wurtzite-stannite MgCu2SiS4, W atom occupying a Cu lattice site, 1 in 8 / HSE06 / substitutional energy 5.2 eV